Q: What does RPBE//r2SCAN+rVV10 give for the reaction InMe3 → InMe2* + Me* (dissociative adsorption) on bare Si(100), with buckled dimers (p(2×2)) (in-plane supercell area of 1.18 nm²) (remark: not checked against measurements)?
A: The E_rxn of the product vs. separated reactants is -2.23 eV and the reaction energy (from the separated reactants to the product, at the best site found) is -2.20 eV.

Q: What does optB88-vdW//rev-vdW-DF2 give for the reaction MoH2Cp2* + H* → MoHCp2* + H2* on Si-terminated Mo3Si(110) (remark: this method puts whole depositions too far uphill)?
A: The ΔE of reaction with adsorbates at infinite separation is -0.31 eV.

Task: estimate the RPBE//rev-vdW-DF2 result for the reaction Ru(Me-amd)* + O* → Ru* + CH3NC(CH3)(O)NCH3* on Ru(0001) (Me-amd: N,N'-dimethylacetamidinate) (remark: this method puts whole depositions too far uphill).
Answer: ΔE of reaction with adsorbates at infinite separation 1.15 eV

Task: estimate the optB88-vdW//rev-vdW-DF2 result for the SiH4 + I → SiH3 + HI reaction with all species adsorbed on Mo(111) (remark: not checked against measurements).
Answer: ΔE of reaction with adsorbates at infinite separation 0.86 eV

Task: estimate the HSE06-D3(BJ)//r2SCAN+rVV10 result for the reaction N-H* + HfCl4 → N-HfCl3* + HCl on amorphous Si3N4 surface with 4.3 F atoms and 4.3 NH groups per nm² (A = 1.16 nm² per cell) (remark: not checked against measurements; its edge-sharing tetrahedra may be unusually reactive; one patch of a glass that a learned potential made; the slab has a lower form).
Answer: reaction energy from the separated reactants to the adsorbed products -0.24 eV, overall reaction energy, separated reactants to separated products 0.11 eV and E_des of the gaseous product 0.35 eV

Q: What does optB88-vdW//rev-vdW-DF2 give for the reaction CHOH* → COH* + H* on Si-terminated CoSi2(111) (remark: not checked against measurements)?
A: The ΔE of reaction with adsorbates at infinite separation is 0.36 eV.

Task: estimate the r2SCAN+rVV10 result for the reaction [C5H7O2]* + TiCl4 → Cl* + [C5H7O2]TiCl3* at a full inhibitor layer of acetylacetone (enol) (bound by Hacac → C5H7O2* + ½ H2; 3.4 per nm²), less one molecule per cell, on TiN(100) (clean surface) (A = 1.78 nm² per cell) (remark: not checked against measurements).
Answer: reaction energy from the separated reactants to the adsorbed products -1.39 eV

Q: What does rev-vdW-DF2 give for the reaction CH3N(CH2)CH2CH2N(CH3)CH3* → CH3N(CH2)CH2CHN(CH3)CH3* + H* on Co/Si-terminated CoSi(100) (remark: not checked against measurements)?
A: The ΔE of reaction with adsorbates at infinite separation is 0.13 eV.

Q: What does rev-vdW-DF2//r2SCAN+rVV10 give for the reaction O-[C3H9Si]* + Mo(NtBu)2(NMe2)2 → O-Mo(NtBu)2(NMe2)* + [C3H9Si]NMe2 (Mo(NtBu)2(NMe2)2 = bis(tert-butylimido)bis(dimethylamido)molybdenum) at a full inhibitor layer of (dimethylamino)trimethylsilane (bound by SiMe3(NMe2) + H* → SiC3H9* + C2H7N; 2.8 per nm²), less one molecule per cell, on amorphous SiO2 with 4.1 OH per nm² (1.45 nm² cell) (remark: not checked against measurements; one patch of a glass that a learned potential made; the slab has a lower form)?
A: The reaction energy from the separated reactants to the adsorbed products is 1.22 eV and the overall reaction energy, separated reactants to separated products is 0.50 eV.

Q: What does r2SCAN+rVV10 give for the etch step (*Ge)2(*GeF)SiF + F2(g) → (*Ge)2SiF2 + *GeF2 (F2 breaking the Si-Ge dimer bond) on Si0.5Ge0.5(100)-(2×1), with one F on each dimer atom (at a site where one Si atom starts bonded to F at 1.59, Ge at 2.38, Ge at 2.39, Ge at 2.46 Å, 1.22 nm² cell) (remark: not checked against measurements; one random arrangement of the alloy)?
A: The reaction energy with the separated reactants as the zero of energy is -7.71 eV.

Task: estimate the optB88-vdW//rev-vdW-DF2 result for N2H4* → 2 NH2* on Cl-precovered Rh(111) (4.0 Cl/nm²) (in-plane cell area 1.01 nm²) (remark: not checked against measurements).
Answer: ΔE of reaction with adsorbates at infinite separation -1.02 eV

Task: estimate the rev-vdW-DF2//r2SCAN+rVV10 result for the reaction Ru(EtCp)2 → C14H17Ru* + H* (by C-H scission; Ru(EtCp)2 = bis(ethylcyclopentadienyl)ruthenium) on bare WC(0001), ending in W (A = 0.88 nm² per cell) (remark: not checked against measurements).
Answer: reaction energy from the separated reactants to the adsorbed products -3.48 eV

Task: estimate the RPBE//rev-vdW-DF2 result for AlCl + H → Al + HCl (all species adsorbed on Al-terminated RuAl(100)) (remark: this method puts whole depositions too far uphill).
Answer: ΔE of reaction with adsorbates at infinite separation 1.58 eV

Task: estimate the r2SCAN+rVV10 result for the reaction Ru(tmm)(CO)3 → Ru(tmm)(CO)2* + CO (Ru(tmm)(CO)3 = tricarbonyl(trimethylenemethane)ruthenium) at a full inhibitor layer of (dimethylamino)trimethylsilane (bound by SiMe3(NMe2) + H* → SiC3H9* + C2H7N; 2.5 per nm²) on amorphous HfO2 film surface with an areal OH density of 6.7/nm² (A = 1.19 nm² per cell) (remark: not checked against measurements; one patch of a glass that a learned potential made; the separated products may be too high).
Answer: overall reaction energy, separated reactants to separated products 1.72 eV

Task: estimate the rev-vdW-DF2 result for the reaction SiHF* → SiF* + H* on Si-terminated C54-TiSi2(111) (remark: not checked against measurements).
Answer: ΔE of reaction with adsorbates at infinite separation 0.11 eV

Q: What does optB88-vdW//rev-vdW-DF2 give for the reaction Mo(C6H6)2* → Mo(cyclo[CCHCHCHCHCH])(C6H6)* + H* on Si-terminated tetragonal MoSi2(112) (remark: this method puts whole depositions too far uphill)?
A: The ΔE of reaction with adsorbates at infinite separation is -2.04 eV.

Task: estimate the optB88-vdW//rev-vdW-DF2 result for iodine transfer from adsorbed SiCl3I to the Si-terminated TiSi(210) surface (b < c < a setting) to form adsorbed SiCl3 (remark: not checked against measurements).
Answer: ΔE of reaction with adsorbates at infinite separation -1.69 eV

Q: What does optB88-vdW//rev-vdW-DF2 give for the reaction SiH3N(CH3)2* → SiH2N(CH3)2* + H* on Si-terminated NbSi2(10-12) (remark: not checked against measurements)?
A: The ΔE of reaction with adsorbates at infinite separation is -0.55 eV.

Q: What does r2SCAN+rVV10//rev-vdW-DF2 give for H2_ads → 2 H_ads on Ir(111) (preadsorbed acac, 3.1 nm⁻²) (1.61 nm² cell, acac: acetylacetonate) (remark: not checked against measurements; an adsorbed state may be short-lived; only a state on top of the layer, and a chemisorbed one may have been missed; it may split as it lands; the layer rearranges into a lower form than its reference; the layer has a lower arrangement that the search missed; the search may have missed a lower arrangement of the layer)?
A: The ΔE of reaction with adsorbates at infinite separation is -0.85 eV.

Task: estimate the r2SCAN+rVV10 result for the reaction H2 → H* + H* on bare W(110) (1.13 nm² cell) (remark: not checked against measurements).
Answer: reaction energy from the separated reactants to the adsorbed products -1.77 eV

Task: estimate the RPBE//rev-vdW-DF2 result for the reaction SiF2I* → SiFI* + F* on Ni/Si-terminated NiSi(010) (axes b < a < c) (remark: not checked against measurements).
Answer: ΔE of reaction with adsorbates at infinite separation -0.56 eV

Q: What does rev-vdW-DF2 give for *AlClI2 → *AlClI + *I on Al3Ta(110) (Al-terminated) (remark: this method puts whole depositions too far uphill)?
A: The ΔE of reaction with adsorbates at infinite separation is 0.33 eV.

Task: estimate the optB88-vdW//rev-vdW-DF2 result for splitting of SiH2OC(CH3)(CHC(CH3)(O))* on Cu(111) into co-product adsorbates acetylacetonate (acac*) and SiH2* (acac: acetylacetonate) (remark: not checked against measurements).
Answer: ΔE of reaction with adsorbates at infinite separation 0.76 eV